First-principles data

Formula, Symmetry, Theory, Remark, Formation energy [eV per atom]
CdMg3O4, P-4m2, HSE, -, -2.25
In3AsSb2, P3m1, PET-OMAD-S (machine-learned potential), -, -0.10
Y2TeSeF2, C2/m, GGA-PBEsol, -, -2.70
ScIn3Bi2O4, Amm2, SevenNet-0 (machine-learned potential), -, -1.39
Cs4Li4PoTe3, I4mm, GGA-PBEsol, -, -1.05
TiNbGaC, P6_3mc, PET-MAD-S 1.6 (machine-learned potential), -, -0.78
Zr3In, Pm-3n, LDA, -, -0.32
CaCu2Zn3, P6/mmm, GAM, -, -0.01
NiCu2, I4/mmm, BEEF-vdW, -, 0.02
HfPdNiAl, P6_3mc, r²SCAN, -, -0.72
SrSe4, C2/c, LDA, doubtful: it includes the strain energy of another functional's geometry, -0.73
Mg3Ir2RhIn3, P-62m, MS-PBEl, -, -0.26
PbSbTe3, P2_1/m, rVV10, -, -0.15
Ti4MoCo5, P4/mmm, MS-B86bl, doubtful: it includes the strain energy of another functional's geometry, -0.31
Na2YAuI5Br, P1, LDA, doubtful: it includes the strain energy of another functional's geometry, -1.37
Sc6TeO12, R-3, HSE, -, -3.22
Li2TlSb, Fm-3m, r²SCAN, -, -0.49
Mg3Hf2TiZr3Pd3, Cmm2, HSE, -, -0.45
ZrTiSn, P4/nmm, r²SCAN, -, -0.51
LaRh2Si2N, I4/mmm, SevenNet-l3i5 (machine-learned potential), -, -1.09
ordered Ba0.75Sr0.25Mg, Im-3m, r²SCAN, -, -0.04
RbNaCa2P2, P4mm, r²SCAN, -, -0.90
ordered Rb0.75K0.25I2, Cm, rev-vdW-DF2, doubtful: it includes the strain energy of another functional's geometry, -1.30
NbWC, P4/nmm, r²SCAN, -, -0.43
AlB3P2As2, Cmm2, RPA@r2SCAN, -, -0.17
Sc5AlN6, P-3m1, LDA, doubtful: it includes the strain energy of another functional's geometry, -2.19
FeNi3B2, Fmm2, GGA-PBEsol, not the ground state, -0.31
K2CaZnF6, Fm-3m, PET-MAD-S 1.6 (machine-learned potential), -, -3.29
MgCdZn3Te5, R3m, LDA, -, -0.47
ordered W0.75Mo0.25, Cmmm, SevenNet-l3i5 (machine-learned potential), -, -0.03
SnSi5C6, Pmm2, r²SCAN, -, -0.12
YZnNiSn2, I-4m2, GGA-PBEsol, -, -0.38